Calculated properties

In3AlAs4 (P-43m), Nb on Al's site, an ordered alloy
functional: r²SCAN+rVV10
shortest Nb–As separation, defect charge +1: 2.53 Å
Δr(Nb) from the lattice site, q = +1: 0.01 Å
shortest Nb–As separation, defect charge 0: 2.56 Å
Δr(Nb) from the lattice site, q = 0: 0.01 Å